DFT results

[r2SCAN on r2SCAN+rVV10 geometries] (-201)-cut slab of θ-Al2O3 (C2/m) with 6 cationic layers and vacuum on both sides, indices based on a 11.8 × 2.9 × 5.6 Å unit cell, 2×1 supercell, coverage of 2 H2O per 41 Å² on each side (remark: not checked against measurements): E − E(bulk R-3c corundum + free H2O) at 0 K = 35.6 meV per cation, E(parent) − E(α, corundum, R-3c) = 54.6 meV per cation